Computed values

Al₂GeMgN₄ (space group Pmn2₁), temperature: 300, bands: hse06, doping: 19
functional: Boltzmann transport at a constant relaxation time (r2SCAN's bands fitted to HSE06's, with spin-orbit coupling)
CRTA Seebeck coefficient α at nh = 10¹⁹ cm⁻³ and T = 300 K: 351 μV/K
hole conductivity effective mass at 300 K and a carrier concentration of 10¹⁹ cm⁻³: 1.08 m₀
Nv*K* for 10¹⁹ holes/cm³ at T = 300 K: 1.7
maximum p-type power factor at 300 K (τ = 10 fs): 6.8 μW/(cm K²)
p-type PF_max (best axis, 300 K, τ = 10 fs): 13.5 μW/(cm K²)
best-to-worst-axis S²σ ratio at 300 K, at the hole concentration that maximizes the best-axis S²σ: 4.6

AuI₄K₅ (space group I4/mmm), temperature: 300, bands: hse06, doping: 19
functional: Boltzmann transport at a constant relaxation time (r2SCAN's bands fitted to HSE06's, with spin-orbit coupling)
CRTA Seebeck coefficient α at nh = 10¹⁹ cm⁻³ and T = 300 K: 473 μV/K
hole conductivity effective mass at 300 K and a carrier concentration of 10¹⁹ cm⁻³: 5.77 m₀
Nv*K* for 10¹⁹ holes/cm³ at T = 300 K: 0.6
maximum p-type power factor at 300 K (τ = 10 fs): 5.3 μW/(cm K²)
p-type PF_max (best axis, 300 K, τ = 10 fs): 8.0 μW/(cm K²)
best-to-worst-axis S²σ ratio at 300 K, at the hole concentration that maximizes the best-axis S²σ: 1000

pyrite-type CdSe₂, temperature: 300, bands: hse06, doping: 19
functional: Boltzmann transport at a constant relaxation time (r2SCAN's bands fitted to HSE06's, with spin-orbit coupling)
CRTA Seebeck coefficient α at nh = 10¹⁹ cm⁻³ and T = 300 K: 331 μV/K
hole conductivity effective mass at 300 K and a carrier concentration of 10¹⁹ cm⁻³: 0.47 m₀
Nv*K* for 10¹⁹ holes/cm³ at T = 300 K: 4.6
maximum p-type power factor at 300 K (τ = 10 fs): 13.2 μW/(cm K²)
p-type PF_max (best axis, 300 K, τ = 10 fs): 13.2 μW/(cm K²)
best-to-worst-axis S²σ ratio at 300 K, at the hole concentration that maximizes the best-axis S²σ: 1.0

BiSb₃Te₆ (space group R3m), temperature: 300, bands: hse06, doping: 19
functional: Boltzmann transport at a constant relaxation time (r2SCAN's bands fitted to HSE06's, with spin-orbit coupling)
CRTA Seebeck coefficient α at nh = 10¹⁹ cm⁻³ and T = 300 K: 253 μV/K
hole conductivity effective mass at 300 K and a carrier concentration of 10¹⁹ cm⁻³: 0.16 m₀
Nv*K* for 10¹⁹ holes/cm³ at T = 300 K: 9.0
maximum p-type power factor at 300 K (τ = 10 fs): 15.8 μW/(cm K²)
p-type PF_max (best axis, 300 K, τ = 10 fs): 18.3 μW/(cm K²)
best-to-worst-axis S²σ ratio at 300 K, at the hole concentration that maximizes the best-axis S²σ: 1.7

O₁₃Ti₈ (space group R3̄), temperature: 300, bands: hse06, doping: 19
functional: Boltzmann transport at a constant relaxation time (r2SCAN's bands fitted to HSE06's, with spin-orbit coupling)
CRTA Seebeck coefficient α at nh = 10¹⁹ cm⁻³ and T = 300 K: 314 μV/K
hole conductivity effective mass at 300 K and a carrier concentration of 10¹⁹ cm⁻³: 0.79 m₀
Nv*K* for 10¹⁹ holes/cm³ at T = 300 K: 1.7
maximum p-type power factor at 300 K (τ = 10 fs): 16.5 μW/(cm K²)
p-type PF_max (best axis, 300 K, τ = 10 fs): 28.4 μW/(cm K²)
best-to-worst-axis S²σ ratio at 300 K, at the hole concentration that maximizes the best-axis S²σ: 2.6

CuSbS (space group Pnma), temperature: 300, bands: hse06, doping: 19
functional: Boltzmann transport at a constant relaxation time (r2SCAN's bands fitted to HSE06's, with spin-orbit coupling)
CRTA Seebeck coefficient α at nh = 10¹⁹ cm⁻³ and T = 300 K: 217 μV/K
hole conductivity effective mass at 300 K and a carrier concentration of 10¹⁹ cm⁻³: 0.46 m₀
Nv*K* for 10¹⁹ holes/cm³ at T = 300 K: 1.2
maximum p-type power factor at 300 K (τ = 10 fs): 4.1 μW/(cm K²)
p-type PF_max (best axis, 300 K, τ = 10 fs): 5.1 μW/(cm K²)
best-to-worst-axis S²σ ratio at 300 K, at the hole concentration that maximizes the best-axis S²σ: 1.5